Calculations on an O atom (bonded to 1 In, 1 Ga and 1 Zn; to 2 In, 1 Ga and 1 Zn without the defect; 2.34 Å from the defect) at an O vacancy (charge +2; the missing O was bonded to 1 In, 1 Ga and 2 Zn; nearest metals Zn at 2.2 Å, Zn at 2.4 Å, In at 2.4 Å, Ga at 3.0 Å and In at 3.6 Å) in glassy InGaZnO4 with r2SCAN meta-GGA (remark: not checked against measurements; a learned potential made the glass; includes a lasting rearrangement of the glass; without the cell's charged background, about 0.2 eV higher per unit of positive charge; with the core hole its sign may differ) yield an initial-state O 1s binding-energy shift (relative to its element's mean in the defect-free film) of -0.03 eV and an initial-state O 1s binding-energy shift (relative to the same atom without the defect) of 0.10 eV.